InGa3Sb2As2 in Pmm2; PBEsol+D3(BJ); electronic DOS in a window of about ±0.4 eV centered on the Fermi energy: 0.052 states/eV per atom
palladium germanide Pd5Ge7 in I4mm; SevenNet-l3i5 (machine-learned potential); formation energy per atom: -0.33 eV per atom
AuCNS in Pnnm; PET-OMAD-S+D3(BJ) (machine-learned potential); formation energy per atom: 0.45 eV per atom
ScGaAl2N4 in R3m; PET-OMAD-S+D3(BJ) (machine-learned potential); incompressibility: 181 GPa
In-Sn compound In4Sn in C2/m; AM05; volume: 25.9 Å3/atom
ordered Mg0.8Zn0.2O in I4/mmm; PET-OMat-S+D3(BJ) (machine-learned potential); volume: 9.5 Å3/atom
Ta-Nb-Ru-Pt compound Ta2NbRu6Pt3 in C2/m, at 4 GPa; r²SCAN; softest optical mode frequency at q = 0 (negative if unstable): 97.05 cm^-1
CaLaAgTe3 in P21/m; LDA; formation energy per atom: -1.27 eV per atom
LuFCl2 in C2/c, at 12 GPa; MS0; volume: 17.0 Å3/atom
BaLaBS4 in C2/m; r²SCAN; theoretical density: 3.993 g cm⁻³; ⟨dNN⟩: 2.312 Å; a: 14.57 Å; cell length b: 6.217 Å; unit-cell parameter c: 7.770 Å; interaxial angle β in the conventional cell: 101.0 deg
Hf-Zn-Ga compound Hf2ZnGa in Fm-3m; PBEsol; softest optical mode frequency at q = 0 (negative if unstable): 126.2 cm^-1
lutetium scandium indium sulfide LuScIn4S8 in C2/m; PBEsol; electronic DOS in a window of about ±0.4 eV centered on the Fermi energy: 0.379 states/eV per atom; G_VRH: 14.35 GPa; Young's modulus (Voigt–Reuss–Hill average): 39.94 GPa; highest Gamma-point phonon wavenumber of the calculated cell: 294.6 cm^-1; mixing energy relative to ScIn2S4 and LuIn2S4 in the Imma structure: 1.335 meV/atom; Voigt-Reuss-Hill Poisson ratio ν_VRH: 0.391